formula & symmetry & functional & γ_surf [J m-2] \\
\hline
(100) Sc3Zn2Al surface & Cmmm, #65 & r²SCAN+rVV10 & 1.6 \\